- Ga4LaY2 (Immm): r2SCAN meta-GGA plasma frequency 2.87 eV, rms electron group velocity at EF 3.70 ×10⁵ m/s, product of resistivity and mean free path 23.9 ×10⁻¹⁶ Ω m², ωp,min 2.06 eV, maximum Drude plasma frequency 3.70 eV, best-axis ρλ 15.0 ×10⁻¹⁶ Ω m²
- ScPd2ZnAl2 (P-3m1): r2SCAN meta-GGA nearest-neighbour bond length d(Pd–Al) 2.51 angstrom, nearest-neighbour bond length d(Zn–Al) 2.80 angstrom, nearest-neighbour bond length d(Sc–Zn) 2.92 angstrom